Calculated properties

Q: What does DFT-PBE give for the (10-10) surface of δ′-NbN in P63/mmc (7.7 Å film)?
A: The work function is 3.63 eV.
Measurements on NbN (phase not stated) find a work function of 3.92 eV.

Q: What does DFT-PBE give for the (111) surface of L12 MnNi3 in Pm-3m (8.2 Å film)?
A: The work function is 4.76 eV.

Q: What does DFT-PBE give for the NiFe5(11-20) surface in R-3m (3.9 Å thick layer)?
A: The work function is 4.43 eV.

Task: estimate the DFT-PBEsol result for the 2H-Ge(0001) surface (H-capped slab of thickness 13.4 Å).
Answer: work function 4.20 eV

Q: What does DFT (LDA) give for the NiFeB2(010) surface in P2_1/m (9.0 Å thick layer) (remark: doubtful: the k-mesh, or the interpolation on it, may be too coarse)?
A: The work function is 5.43 eV.

Q: What does DFT-PBE give for the NbAlN2(11-20) surface in R-3m (7.2 Å thick layer)?
A: The work function is 3.68 eV.

Q: What does PW91 give for the (110) surface of Ta in Im-3m (11.7 Å film)?
A: The work function is 4.77 eV.
In the lab, the (110) surface of Ta (Im-3m) shows a work function of 4.8 eV (single crystal, (110) face, linear temperature fit extrapolated to 0 K, thermionic emission).

Task: estimate the DFT-PBE result for the FeZnTe2(11-20) surface in P-3m1 (6.3 Å thick layer) (remark: doubtful).
Answer: work function 4.48 eV

Task: estimate the DFT-PBE result for a (001)-oriented slab of NiPtCo (~13 Å thick ({0001} of the parent hexagonal lattice)).
Answer: work function 5.01 eV

Task: estimate the DFT-PBEsol result for the Cu2Ni(100) surface in Immm (6.2 Å thick layer).
Answer: work function 4.63 eV

Task: estimate the DFT-PBEsol result for the ordered Ta0.5Nb0.5C(11-20) surface in P-6m2 (7.4 Å thick layer).
Answer: work function 4.18 eV

Q: What does r²SCAN+rVV10 give for the Sn3Cu2AuNi6(10-10) surface in P-3m1 (3.6 Å thick layer)?
A: The work function is 4.50 eV.

Q: What does r²SCAN+rVV10 give for the fcc Cu(110) surface (8.8 Å thick layer)?
A: The work function is 4.43 eV.
As measured, it has a work function of 4.7 eV (fcc, (110) face).

Task: estimate the RPBE result for the C40 VSi2(0001) surface in P6_222 (4.2 Å thick layer).
Answer: work function 4.06 eV
When VSi2 (P6222) is measured, the work function is 3.2 eV (298 K).

Q: What does DFT-PBE give for a two-dimensional (2D) nanosheet of 1T-PtSe2 in P-3m1 (N = 3 layers) (remark: doubtful)?
A: The work function is 4.66 eV.

Task: estimate the DFT-PBE result for the ordered Mg0.8Cd0.2Ag(110) surface in P4/mmm (9.5 Å thick layer).
Answer: work function 4.13 eV